DFT results

## Ca2Pd6Cu11 (R-3m)
DFT-r2SCAN results
heat of formation: -0.26 eV atom⁻¹